- TiGeSi (F222): LDA (remark: doubtful: it includes the strain energy of another functional's geometry) formation energy per atom -0.52 eV atom⁻¹
- LaTi₃Si₄ (Pm): r2SCAN a 5.202 angstrom, lattice constant b 3.697 angstrom, conventional unit cell angle β 92.07 deg
- ordered Sn₀.₁Si₀.₄Ge₀.₅ (Imm2): PET-OMAD-S (machine-learned potential) cell volume per atom 22.5 Å³ per atom
- Cu3VSeS3 (R3m): PBEsol effective mass of electrons 1.60 m_0
- ordered W₀.₅Mo₀.₅SSe (P3m1), neutral W antisite on the Mo site, periodic cell with 24 atoms: PBE+D3(BJ) average nearest-neighbor outward relaxation at the defect site 0.002 angstrom, max. displacement of host atoms 0.005 angstrom
- NaPtInPb (F-43m), (110) surface, 4.9 Å film: PET-OMAD-S (machine-learned potential) surface formation energy 0.26 J/m²
- CoNiGe₂ (Pmc2₁), (010) surface, 11.9 Å thick film: PBE electronic density of states near the Fermi level (within about 0.2 eV) 0.394 states/eV per atom
- rhodium aluminide (R-3m): PBE a 4.243 angstrom, cell length c 5.198 angstrom, ρ 7.983 g/cm^3, avg. NN distance r_NN 2.599 angstrom, average distance between Rh and its 8 nearest neighbours 2.599 angstrom [experimental value: RhAl (Pm-3m): density = 8.1 g/cm³ (X-ray)]